* Ru(0001) (clean surface), reaction SiH(NMe2)3 → Si(NMe2)3* + H* (SiH(NMe2)3 = tris(dimethylamino)silane), simulation cell cross-section 1.01 nm²: r²SCAN+rVV10 (remark: not checked against measurements) reaction energy from the separated reactants to the adsorbed products -3.76 eV
* reaction Mo((CH3)3CN)* → Mo* + (CH3)3CN* on Si-terminated hexagonal MoSi2(10-11): r²SCAN+rVV10//rev-vdW-DF2 (remark: this method puts whole depositions too far uphill) reaction energy relative to isolated adsorbed species, without coadsorbate interactions 0.90 eV
* amorphous Si4O5N2 network, reaction Si-N + HF → Si-F + H-N of one molecule with one Si-N bond, one site picked for a low-lying TS, d(Si–N) = 1.62 Å, ∠Si–N–Si = 142°, attacked Si bound to 3 N + 1 O, leaving N to 2 Si: r²SCAN on r²SCAN+rVV10 geometries (remark: the same calculation in r2SCAN+rVV10 missed its lab check on reaction energies; a learned potential made the glass; the attacked bond doesn't fully break) ΔE_rxn (vs. free molecule + empty glass, negative = favourable) -1.91 eV
* a-SiCN:H with 39 at.% H (modeled as Si36N22C28H54), reaction Si-C + NH3 → Si-NH2 + H-C of one molecule with one Si-C bond, lowest value found among bonds of this type: r²SCAN+rVV10 (remark: this method missed its lab check on reaction energies; the glass is a bond-switching model) ΔE_rxn (vs. free molecule + empty glass, negative = favourable) -1.58 eV
* CH3NCH* → CH2NCH* + H* on Hf/N-terminated HfN(100): r²SCAN+rVV10//rev-vdW-DF2 (remark: not checked against measurements; the program warned about an electronic state) reaction energy relative to isolated adsorbed species, without coadsorbate interactions 0.29 eV
* reaction AlH(Cp)* → AlH* + (Cp)* on Al/Ni-terminated NiAl(110): r²SCAN+rVV10//rev-vdW-DF2 (remark: this method puts whole depositions too far uphill) reaction energy relative to isolated adsorbed species, without coadsorbate interactions 0.18 eV
* amorphous SiO2 with 4.1 OH/nm², reaction O-[C5H13O2Si]* + Hf(OtBu)4 → O-Hf(OtBu)3* + [C5H13O2Si]OtBu (Hf(OtBu)4 = tetrakis(tert-butoxo)hafnium) at a full inhibitor layer of trimethoxy(propyl)silane (bound by Si(nPr)(OMe)3 + H* → SiC5H13O2* + CH4O; 2.8 per nm²), less one molecule per cell,, simulation cell cross-section 1.45 nm²: r²SCAN+rVV10 (remark: not checked against measurements; one patch of a glass that a learned potential made; the separated products may be too high; the slab has a lower form) reaction energy to the fully separated products, referenced to the separated reactants -0.48 eV
* clean (001) surface of C54-TiSi2, reaction MoO2Cl2 → MoOCl2* + O* at a full inhibitor layer of aniline (bound by aniline → C6H6N* + H*; 4.5 per nm²), simulation cell cross-section 1.57 nm²: rev-vdW-DF2//r²SCAN+rVV10 (remark: not checked against measurements; the slab has a lower form) reaction energy from the separated reactants to the adsorbed products -0.63 eV
* bare (100) face of TiN, reaction [C5H7O2]* + HfCl4 → Cl* + [C5H7O2]HfCl3* at a full inhibitor layer of acetylacetone (enol) (bound by Hacac → C5H7O2* + ½ H2; 3.4 per nm²), less one molecule per cell,, simulation cell cross-section 1.78 nm²: rev-vdW-DF2//r²SCAN+rVV10 (remark: not checked against measurements; in the adsorbed product the ligand only bridges to the surface) reaction energy from the separated reactants to the adsorbed products -1.10 eV
* otherwise clean Si(001)-2×1 with one P atom at the nearest like top-layer site not bonded to the site, reaction SiH2Cl* → SiH2* + Cl* (decomposition of an adsorbed fragment; the group's Cl moves to a surface Si atom that is three or more bonds from its site, and its Si atom bonds to a surface Si atom that is two bonds from its site) at the two atoms of one dimer (Si-SiH2Cl and Si-Cl), periodic surface cell, 2.36 nm²: HSE06-D3(BJ)//r²SCAN+rVV10 (remark: not checked against measurements) reaction energy to the product, at the best site found -0.90 eV
* elementary step SiHBr* + * → SiBr* + H* on Mo3Si(110) with Si termination: rev-vdW-DF2 (remark: not checked against measurements) reaction energy relative to isolated adsorbed species, without coadsorbate interactions 0.20 eV
* Cu2O(100) with 5.6 bridging OH/nm² (model of native copper oxide), reaction C3H9OSi* + H2 → C3H10OSi + H* at a full inhibitor layer of (dimethylamino)trimethylsilane (bound by SiMe3(NMe2) + H* → SiC3H9* + C2H7N; 2.8 per nm²), simulation cell cross-section 1.43 nm²: r²SCAN+rVV10 (remark: this method missed its lab check on layers' densities and losses; the gaseous product is hardly bound there) reaction energy from the separated reactants to the adsorbed products 0.66 eV
* Si0.5Ge0.5(001)-(2×1) with H background coverage around the reaction site, fully strained to Si (−2.0%), reaction Cl* + H* → HCl(g) (recombinative desorption) at the two atoms of one dimer (Ge-Cl and Ge-H), periodic surface cell, 2.36 nm²: HSE06-D3(BJ)//r²SCAN+rVV10 (remark: not checked against measurements; one random arrangement of the alloy) net reaction energy to the desorbed, separated products 2.08 eV, reaction energy to the adsorbed products, before desorption 1.77 eV, E_des of the gaseous product 0.31 eV
* OSG network (SiCOH) of composition Si27C18O45H54 with 1.5 silicon atoms per CH3 group, reaction Si-CH3 + H2 → Si-H + CH4 of one molecule with one Si-CH3 bond, scission of a representative 1.83 Å bond, with 3 O and 1 C around the attacked silicon and 3 H and 1 Si around the leaving carbon, whose other bonds lie 109°, 111° and 112° from it: rev-vdW-DF2 on r²SCAN+rVV10 geometries (remark: the same calculation in r2SCAN+rVV10 missed its lab check on reaction energies; the glass is a bond-switching model) E_products − E_reactants (free molecule and empty glass as reactants, byproduct removed to the gas phase) -0.07 eV
* Mo(110) (clean surface), reaction Mo(PhEt)2 → Mo(PhEt)* + PhEt* (Mo(PhEt)2 = bis(ethylbenzene)molybdenum) at a full inhibitor layer of ethanol (bound by EtOH → C2H5O* + ½ H2; 5.9 per nm²), simulation cell cross-section 1.54 nm²: optB88-vdW//r²SCAN+rVV10 (remark: not checked against measurements; the inhibitors move aside, over an unknown barrier) reaction energy from the separated reactants to the adsorbed products -0.21 eV
* Si28B6P4O75 glass (a borophosphosilicate with Si, B and P in the atomic proportions 14:3:2), reaction B-O + NH3 → B-NH2 + H-O of one molecule with one B-O bond, lowest value found among bonds of this type: r²SCAN on r²SCAN+rVV10 geometries (remark: the same calculation in r2SCAN+rVV10 missed its lab check on reaction energies; the glass is a bond-switching model) ΔE_rxn (vs. free molecule + empty glass, negative = favourable) -0.52 eV
* otherwise H-terminated 4H-SiC(000-1) with bilayer steps, reaction Cl* + H* → HCl(g) (recombinative desorption) at two neighbouring atoms of a step's edge (Si-Cl and Si-H), periodic surface cell, 2.62 nm²: rev-vdW-DF2//r²SCAN+rVV10 (remark: not checked against measurements) net reaction energy to the desorbed, separated products 4.05 eV
* a-HfO2 surface, no adsorbates, ligand transfer O* + NbCl5 → O-NbCl4* + Cl*, which hands Cl to a top Hf atom (originally bonded to 5 O), 1.19 nm^2 surface supercell: RPBE//r²SCAN+rVV10 (remark: not checked against measurements; one patch of a glass that a learned potential made; the ligand ends on another atom) minimum ΔE_rxn over the sites sampled (separated reactants → product) -1.51 eV
* MgF2(110), ligand transfer F* + SiHCl(CH3)2 → Cl* + SiHF(CH3)2, which hands Cl to a top Mg atom (originally bonded to 5 F), 1.58 nm² cell: r²SCAN+rVV10 (remark: not checked against measurements; the ligand ends on another atom) energy of the separated products relative to the separated reactants -0.04 eV, desorption energy (E_des) of the gas-phase product 0.57 eV
* RhF6* dissociation to RhF5* + F* at the (111) surface of rhodium: RPBE//rev-vdW-DF2 (remark: this method puts whole depositions too far uphill) reaction energy relative to isolated adsorbed species, without coadsorbate interactions -0.67 eV
* uncovered monoclinic ZrO2 (-111), etch step *ZrCl + *O + HCl(g) → *ZrCl-Cl + *O-H (HCl splitting its H-Cl bond; once the site has reacted with 1 HCl), 1.33 nm^2 surface supercell: r²SCAN+rVV10 (remark: not checked against measurements) energy of reaction, separated reactants to product -0.84 eV
* elementary step SiH2I* + * → SiH2* + I* on NbSi2(10-12) with Si termination: r²SCAN+rVV10//rev-vdW-DF2 (remark: not checked against measurements; a bond is so stretched that an adsorbate may be little more than its pieces) reaction energy relative to isolated adsorbed species, without coadsorbate interactions -0.59 eV
* fluorosilicate glass (SiOF) with 7% F (modelled as Si36F8O68), reaction Si-F + H2O → Si-OH + HF of one molecule with one Si-F bond, at one 1.58 Å bond picked for a low transition state, with the attacked Si bonded to 1 F and 3 O, and the leaving F to 1 Si: r²SCAN on r²SCAN+rVV10 geometries (remark: the same calculation in r2SCAN+rVV10 missed its lab check on reaction energies; the glass is a bond-switching model) E_products − E_reactants (free molecule and empty glass as reactants, byproduct removed to the gas phase) 0.34 eV
* reaction H2* + O* → OH* + H* on Ru/Si-terminated CsCl-type RuSi(110): RPBE//rev-vdW-DF2 (remark: not checked against measurements) reaction energy relative to isolated adsorbed species, without coadsorbate interactions -0.36 eV
* reaction Sc(cyclo[C(CH2)CHCHCHCH])* → Sc* + cyclo[C(CH2)CHCHCHCH]* on Al/Sc-terminated Al3Sc(111) precovered with 12.1 N per nm², cell cross-section 1.16 nm^2: r²SCAN+rVV10//rev-vdW-DF2 (remark: this method puts whole depositions too far uphill; the surface itself rearranges; the layer rearranges into a lower form than its reference; the layer rearranges into a higher form than its reference, and a lower one may exist; the layer has a lower arrangement that the search missed; may include a further rebuilding of the surface) reaction energy relative to isolated adsorbed species, without coadsorbate interactions -0.36 eV
* the reaction NiCl* + H* → Ni* + HCl* on Ni(111): optB88-vdW//rev-vdW-DF2 (remark: this method puts whole depositions too far uphill) reaction energy relative to isolated adsorbed species, without coadsorbate interactions 1.67 eV
* reaction C2H2* → 2 CH* on Mo/N-terminated β-Mo2N(001): r²SCAN+rVV10//rev-vdW-DF2 (remark: not checked against measurements) reaction energy relative to isolated adsorbed species, without coadsorbate interactions -1.10 eV
* amorphous Si3N4, surface groups: 4.3 NH2/nm² + 4.3 NH/nm², reaction [C5H7O2]* + Ru(chd)(CO)3 → [C5H7O2]Ru(chd)(CO)2* + CO (Ru(chd)(CO)3 = tricarbonyl(1,3-cyclohexadiene)ruthenium) at a full inhibitor layer of acetylacetone (enol) (bound by Hacac + NH2* → C5H7O2* + NH3; 3.4 per nm²), simulation cell cross-section 1.16 nm²: rev-vdW-DF2//r²SCAN+rVV10 (remark: not checked against measurements; its edge-sharing tetrahedra may be unusually reactive; one patch of a glass that a learned potential made; the slab has a lower form) reaction energy from the separated reactants to the adsorbed products 0.66 eV, reaction energy to the fully separated products, referenced to the separated reactants 0.82 eV
* Ir(111) with 1.0 O per nm² on its terrace, etch step *IrO + *O → IrO2(g) (the Ir is an adatom, and takes O from the terrace), 1.02 nm² cell: rev-vdW-DF2//r²SCAN+rVV10 (remark: not checked against measurements; a structure isn't fully relaxed) ΔE_reaction (product adsorbed, most stable form found) 0.18 eV
* H-covered Si(110) with one adatom bound to each topmost Si, etch step (*Si)SiF3 + H2O(g) → *SiH + SiF3(OH)(g) (H2O breaking the last Si-Si back bond; once the site has reacted with 2 HF), supercell cross-section 1.25 nm²: HSE06-D3(BJ)//r²SCAN+rVV10 (remark: not checked against measurements; may include the relief of strain in an etched pit) E_rxn (non-interacting products minus non-interacting reactants) -2.07 eV, ΔE_rxn from isolated reactants to adsorbed products (before desorption) -2.43 eV, desorption energy of the gas-phase product 0.35 eV
* SiClI* → SiCl* + I* on Ni/Si-terminated NiSi(111): r²SCAN+rVV10//rev-vdW-DF2 (remark: not checked against measurements; the surface itself rearranges; a bond is so stretched that an adsorbate may be little more than its pieces) reaction energy relative to isolated adsorbed species, without coadsorbate interactions -0.80 eV
* elementary step CH2CHCH* + * → CHCHCH* + H* on NiSi2(111) with Si termination: r²SCAN+rVV10//rev-vdW-DF2 (remark: not checked against measurements) reaction energy relative to isolated adsorbed species, without coadsorbate interactions 0.25 eV